HSE06 gives AlSiCN in No. 156 a calculated least direct gap of 5.36 eV.
HSE06 gives Al4As2S3 in No. 36 a calculated least direct gap of 3.80 eV and a calculated band gap with spin-orbit coupling of 3.53 eV.
HSE06 gives BiScSnO6 in P42nm a calculated least direct gap of 2.38 eV and a calculated band gap with spin-orbit coupling of 2.42 eV.
HSE06 gives Rb2ZnSiTe4 in No. 121 a calculated least direct gap of 2.07 eV and a calculated band gap with spin-orbit coupling of 1.60 eV.
r2SCAN+rVV10 gives BiGeTe3 in No. 36 a calculated least direct gap of 0.65 eV.
HSE06 predicts that CrO2 in No. 61 has a calculated least direct gap of 0.44 eV.
HSE06 predicts that SrBi2O4 in No. 62 has a calculated least direct gap of 2.55 eV.
HSE06 gives Na3LiMg(SO4)3 in No. 206 a calculated least direct gap of 7.40 eV.
HSE06 gives ClO3F in R3m a calculated least direct gap of 6.94 eV.
r2SCAN predicts that orthorhombic Ru2Ge3 has a calculated least direct gap of 0.53 eV. As measured, it has a band gap of 0.52 eV (orthorhombic, resistivity vs temperature).
HSE06 predicts that NiGe2O6 in No. 136 has a calculated least direct gap of 1.68 eV and a calculated band gap with spin-orbit coupling of 1.66 eV.
HSE06 gives K2Sn2S5 in No. 15 a calculated least direct gap of 2.59 eV and a calculated band gap with spin-orbit coupling of 2.35 eV. In the lab, it shows a band gap of 2.36 eV (monoclinic).
HSE06 gives 9R-Si a calculated least direct gap of 2.05 eV. Experiment gives Si (Fd-3m) a smallest direct gap of 3.48 eV.
HSE06 gives Sr4Sc2O6Te in No. 139 a calculated least direct gap of 3.26 eV and a calculated band gap with spin-orbit coupling of 2.98 eV.
HSE06 predicts that VSbO3 in No. 62 has a calculated least direct gap of 1.58 eV.
HSE06 gives Ba2GaSbO6 in No. 225 a calculated least direct gap of 2.10 eV.
HSE06 predicts that Sr2ZnO3 in No. 15 has a calculated least direct gap of 4.18 eV, a density of 5.25 g/cm³ and an energy above competing phases of 13 meV/atom.
HSE06 gives ZnAl2SiP4 in I-42m a calculated least direct gap of 2.15 eV.
r2SCAN predicts that DyIn3O6 in Ibca (remark: 4f levels left out) has a calculated least direct gap of 2.17 eV.
r2SCAN gives kyanite (Al2SiO5) a calculated least direct gap of 6.74 eV. Experimentally, Al2SiO5 (P-1) has a band gap of 9.4 eV (kyanite, 300 K, normal-incidence specular reflectance).
HSE06 predicts that Mg2RuH6 in No. 225 has a calculated least direct gap of 4.54 eV.
HSE06 gives La5YSc4Al5SiO23N in No. 5 a calculated least direct gap of 3.98 eV and a calculated band gap with spin-orbit coupling of 3.97 eV.
HSE06 gives 3R-LaCuO2 a calculated least direct gap of 3.97 eV, a density of 5.39 g/cm³ and an energy above competing phases of -38 meV/atom.
HSE06+D3 predicts that CrIn2SnAs4 in No. 121 has a calculated least direct gap of 0.32 eV, a density of 5.55 g/cm³ and an energy above competing phases of 115 meV/atom.